compound  symmetry  case  method  remark  result  experiment
InSnBi  F-43m  on the lattice of AgSnBi  r²SCAN  -  density of states N(E) averaged over approximately EF ± 0.2 eV 0.541 states/eV per atom; average electron speed at the Fermi level 11.92 10⁵ m/s  -
ordered Ge0.5Si1.5C3  Cm, no. 8  pressurized to 10 GPa  r²SCAN  without LO-TO splitting  highest phonon wavenumber at q = 0 (without LO–TO splitting) 1104 cm-1  -
AlBAs2  P-4m2, no. 115  -  r²SCAN  -  volume per atom 18.0 A^3/atom  -
ordered TiS0.5Se1.5  Pm, no. 6  -  rev-vdW-DF2  -  density of states N(E) averaged over approximately EF ± 0.2 eV 0.261 states/eV per atom  -
MoSTe  R3m, no. 160  -  B1WC  -  calculated band gap 1.14 eV  -
ScAlF6  Fm-3m, no. 225  -  GW (G0W0@HSE06)  -  calculated minimum vertical band gap 12.30 eV  -
CdGa2O4  P-42m  +2.4% biaxial strain in the (001) plane, other dimensions held  r²SCAN  -  total (electronic + ionic) dielectric constant 7.7  -
Ag3VTe4  P-43m, no. 215  -  HSE  -  lowest optical phonon frequency at Γ (imaginary shown as negative) 33.99 cm-1  -
V3Cr  Immm  -  HSE  -  density of states N(E) averaged over approximately EF ± 0.2 eV 0.826 states/eV per atom; average electron speed at the Fermi level 4.130 10⁵ m/s  -
KLaS2  R-3m  -  r²SCAN  -  total (electronic + ionic) dielectric constant 12.0  -
Eu3MgSe2Te2  R3m, no. 160  -  GGA-PBEsol  -  formation energy from the elements -1.64 eV per atom  -
C  Fd-3m  +1.2% uniaxial strain along [111]  TPSS  -  calculated band gap 4.23 eV  unstrained C (diamond, Fd-3m): band gap 5.5 eV (300 K)
L12 TaIr3  -  -  TM  -  density of states N(E) averaged over approximately EF ± 0.2 eV 0.339 states/eV per atom; average electron speed at the Fermi level 6.227 10⁵ m/s  -
Zr3PtSe8  P-3m1  -  HSE06+D3(BJ)  -  formation energy from the elements -1.27 eV per atom  -
BaSrMg4Au2Ag2  Amm2, no. 38  -  GGA-PBEsol  -  bulk modulus B0 48 GPa  -
AgInSn  P6_3mc, no. 186  -  HSE  doubtful: it includes the strain energy of another functional's geometry  formation energy from the elements 0.07 eV per atom  -